BPSG with an atomic ratio B:P:Si = 3:2:14 (modeled as Si$_{28}$B$_{6}$P$_{4}$O$_{75}$), reaction Si-O + CH3OH → Si-OCH3 + H-O of one molecule with one Si-O bond, one representative site, d(Si–O) = 1.61 Å, ∠Si–O–Si = 137°, attacked Si bound to 4 O, leaving O to 2 Si
functional: rev-vdW-DF2 on r2SCAN+rVV10 geometries
remark: not checked against measurements; the glass is a bond-switching model
energy of the molecular precursor state relative to the gas-phase molecule plus the empty glass: 0.25 eV

amorphous AlN, reaction Al-N + CH3OH → Al-OCH3 + H-N of one molecule with one Al-N bond, at one 1.9 Å bond picked for a low transition state, with the attacked Al bonded to 4 N, and the leaving N to 5 Al at angles of 85°, 96°, 104° and 133° to the bond
functional: rev-vdW-DF2 on r2SCAN+rVV10 geometries
remark: not checked against measurements; a learned potential made the glass; other bonds change too; the search is unsure in glasses with a metal
energy of the molecular precursor state relative to the gas-phase molecule plus the empty glass: 2.77 eV

hydrogen-containing amorphous carbon (36 at.% H, cell formula C$_{96}$H$_{54}$), reaction C-C + HBr → C-Br + H-C of one molecule with one C-C bond, at one 1.58 Å bond picked for a low transition state, with the attacked C bonded to 4 C, and the leaving C to 1 H and 2 C at angles of 110° and 125° to the bond
functional: rev-vdW-DF2 on r2SCAN+rVV10 geometries
remark: not checked against measurements; the glass is a bond-switching model; the molecule is no longer intact at the start
energy of the molecular precursor state relative to the gas-phase molecule plus the empty glass: -1.47 eV

amorphous SiOCN with 11% H (modelled as Si40O40N18C10H14), reaction Si-N + CH3OH → Si-OCH3 + H-N of one molecule with one Si-N bond, at one 1.72 Å bond picked as typical, with the attacked Si bonded to 2 O and 2 N, and the leaving N to 3 Si at angles of 122° and 127° to the bond
functional: rev-vdW-DF2 on r2SCAN+rVV10 geometries
remark: not checked against measurements; the glass is a bond-switching model
energy of the molecular precursor state relative to the gas-phase molecule plus the empty glass: -0.06 eV

amorphous-phase SrTiO$_{3}$, reaction Ti-O + H2 → Ti-H + H-O of one molecule with one Ti-O bond, one site chosen for a low-lying TS, bond length 1.79 Å, attacked Ti neighbors: 5 O, leaving O neighbors: 1 Ti + 3 Sr, angles to the bond: 108°, 119°, 131°
functional: r2SCAN+rVV10
remark: not checked against measurements; a learned potential made the glass; other bonds change too; the search is unsure in glasses with a metal
energy of the molecular precursor state relative to the gas-phase molecule plus the empty glass: 0.35 eV

amorphous-phase WO$_{3}$, reaction W-O + HCl → W-Cl + H-O of one molecule with one W-O bond, one representative site, d(W–O) = 1.93 Å, ∠W–O–W = 109°, attacked W bound to 6 O, leaving O to 2 W
functional: rev-vdW-DF2 on r2SCAN+rVV10 geometries
remark: not checked against measurements; a learned potential made the glass; its cells are open ones, with large voids; the search is unsure in glasses with a metal
energy of the molecular precursor state relative to the gas-phase molecule plus the empty glass: -0.41 eV

amorphous-phase LaAlO$_{3}$, reaction La-O + H2 → La-H + H-O of one molecule with one La-O bond, attack at the La of one LaO7 unit, on a typical 2.64 Å bond whose leaving O is linked to 2 Al and 1 La at 92° and 113° to it
functional: r2SCAN+rVV10
remark: not checked against measurements; a learned potential made the glass; other bonds change too; the search is unsure in glasses with a metal
energy of the molecular precursor state relative to the gas-phase molecule plus the empty glass: 0.12 eV

amorphous Si$_{52}$N$_{56}$H$_{16}$ (a model of Si-rich SiN:H at 13 at.% H concentration), reaction Si-N + HCl → Si-Cl + H-N of one molecule with one Si-N bond, one scissile bond of 1.78 Å, chosen for a low-energy TS, Si under attack linked to 3 N and 1 Si, leaving-group N linked to 3 Si at 103° and 113° to the scissile bond
functional: r2SCAN+rVV10
remark: not checked against measurements; the glass is a bond-switching model
energy of the molecular precursor state relative to the gas-phase molecule plus the empty glass: -0.43 eV

amorphous GeSe, reaction Ge-Se + H2O → Ge-OH + H-Se of one molecule with one Ge-Se bond, at one 2.47 Å bond picked as typical, with the attacked Ge bonded to 2 Se and 2 Ge, and the leaving Se to 3 Ge at angles of 111° and 116° to the bond
functional: PBE0-D3(BJ) on r2SCAN+rVV10 geometries
remark: not checked against measurements; a learned potential made the glass
energy of the molecular precursor state relative to the gas-phase molecule plus the empty glass: -0.16 eV